Within HSE06, Al1 As3 Ga2 (P3m1) is found to have a calculated smallest direct gap of 1.355 eV.
A (010)-oriented surface of Al2 As3 Ga1 In3 P3 (Cm) (film 18.4 angstroms in thickness) was studied in PBE0@PBE, where its calculated smallest direct gap equals 2.611 eV.
Experiment gives bulk Ga0.5In0.5Sb (alloy, F-43m) a band gap of 0.43 eV. A (112̄0)-oriented surface of Ga1 In1 Sb2 (P3m1) (film 4.5 angstroms in thickness) was studied in PBE, where its calculated smallest direct gap equals 1.339 eV.
Experiment gives bulk MgTe (β, wurtzite, P63mc) a band gap of 3.49 eV (direct). A (112̄0)-oriented surface of wurtzite MgTe (film 4.6 angstroms in thickness) was studied in PBEsol, where its calculated smallest direct gap equals 3.042 eV.
A (112̄0)-oriented surface of N2 Si1 Zn1 (R3m) (film 4.6 angstroms in thickness) was studied in HSE06@PBE, where its calculated smallest direct gap equals 2.649 eV.
Within LDA, a (110)-oriented surface of Ge5 Sn1 (C2/m) (H-terminated 7.9 Å slab) is found to have a calculated smallest direct gap of 1.206 eV.
Within LDA, the (11-20) surface of Cd2Zn3S3Se2 (R3m) (4.0 Å film) is found to have a calculated smallest direct gap of 2.468 eV.
Within HSE06@PBE, the (111) surface of Li2O (Fm-3m) (7.9 Å film) is found to have a calculated smallest direct gap of 4.291 eV.